DFT results

compound & case & method & remark & Zn 2p chemical shift in binding energy, referenced to the average of all Zn sites in the defect-free film [eV] \\
\hline
amorphous InGaZnO$_4$ quenched at 270 K/ps & Zn atom (neighbours O at 1.93, 2.01 and 2.02 Å; H at 1.65 Å; nearest metal Zn at 2.98 Å; 1.65 Å from the defect) at an O vacancy holding one H (charge +1; as H on metal; the missing O was bonded to 1 In and 2 Zn; nearest metals Zn at 1.8 Å, In at 2.2 Å, Zn at 2.3 Å, In at 2.8 Å and Ga at 3.1 Å) & r2SCAN ΔSCF & not checked against measurements; a learned potential made the glass; includes a lasting rearrangement of the glass; without the cell's charged background, about 0.2 eV higher per unit of positive charge & 0.28 \\